DFT results

Within r2SCAN, neutral Si_Mo in MoSi (P4/nmm, No. 129) (32-atom supercell) is found to have a density of states within about 0.4 eV of the Fermi level of 0.345 states/eV per atom. Sc3Pt2Cu3 (P-62m, No. 189) was studied in OFR2, where its density of states within about 0.4 eV of the Fermi level equals 0.676 states/eV per atom. Se substituting for Te in Zr3Te (P4/mmm) (1 in 8) was studied in HISS, where its density of states within about 0.4 eV of the Fermi level equals 0.599 states/eV per atom. Neutral Va_S in a sheet of RuS (36-atom supercell) was studied in PBEsol, where its density of states within about 0.4 eV of the Fermi level equals 0.512 states/eV per atom. HfNbSeTe3 (Pm, No. 6) was studied in r2SCAN+D3(BJ), where its density of states within about 0.4 eV of the Fermi level equals 0.474 states/eV per atom. Within HSE06, Al_Co (site 3 of 4) in FeCo7 (P-6m2, No. 187) (doped with 14.3% aluminum) (remark: doubtful: the run may have ended in a false, metastable or unconverged electronic or spin state) is found to have a density of states within about 0.4 eV of the Fermi level of 0.265 states/eV per atom, a spin polarisation near the Fermi level of -16.07 %, a net spin moment of the cell of 14.71 μB and a largest spin moment on one atom of 3.193 μB. V7Pd (I4/mmm, No. 139) was studied in r2SCAN+rVV10, where its density of states within about 0.4 eV of the Fermi level equals 0.983 states/eV per atom. Within r2SCAN+SOC, Nb_Ti in TiCoNi2Al4 (P4/mmm, No. 123) (1/4 substitution) is found to have a density of states within about 0.4 eV of the Fermi level of 0.527 states/eV per atom. Within BLYP, Ti2PtSiGe (Pmc21, No. 26) is found to have a density of states within about 0.4 eV of the Fermi level of 0.687 states/eV per atom. SrPdGa (P-62m) was studied in LDA, where its density of states within about 0.4 eV of the Fermi level equals 0.521 states/eV per atom. Ba substituting for La in LaIr2Zn2B (P4/mmm) (1 in 4) was studied in HSE06, where its density of states within about 0.4 eV of the Fermi level equals 0.268 states/eV per atom. Neutral Va_Pd (site 4 of 4) in Mg2TaPd9 (P4/mmm, No. 123) (24-atom supercell) was studied in r2SCAN-L, where its density of states within about 0.4 eV of the Fermi level equals 0.641 states/eV per atom. Within HSE06, Zn_Sn in Ba5In2Sn (Fmmm, No. 69) (1/4 substitution) is found to have a density of states within about 0.4 eV of the Fermi level of 0.876 states/eV per atom. Within HSE06, Sr2AuZn4Sn3 (P-4m2, No. 115) is found to have a density of states within about 0.4 eV of the Fermi level of 0.284 states/eV per atom. Neutral Va_Ba in Ba2AuAg3Sn4 (P-4m2, No. 115) (30-atom supercell) was studied in SCAN+rVV10, where its density of states within about 0.4 eV of the Fermi level equals 0.475 states/eV per atom. Neutral Va_Y in YZrN2 (P4/mmm, No. 123) (32-atom supercell) was studied in r2SCAN, where its density of states within about 0.4 eV of the Fermi level equals 0.172 states/eV per atom.